Calculated properties

## Rb2TlInH4 (No. 38)
DFT-r2SCAN results
heat of formation: -0.16 eV atom⁻¹